Calculated properties

compound  space group  system  functional  remark  result
trigonal Sn₂TiTe₆  P3̄1m  -  rev-vdW-DF2  doubtful  lattice constant c 5.838 Å
6R-TaSe2  R3m  Cd substituting for Ta (site 1 of 2), 1 in 8  r2SCAN+rVV10  doubtful  lattice constant c 38.02 Å
Pb3O4  P42/mbc  As substituting for O (site 2 of 2), 1 in 16  DFT-r2SCAN  -  lattice constant c 6.748 Å; mean distance from the doped site to its 3 nearest neighbours 2.746 Å; change in volume per atom 2.338 %
hexagonal NaH₃PNO₃  P6₃  -  DFT-r2SCAN  doubtful  lattice constant c 5.993 Å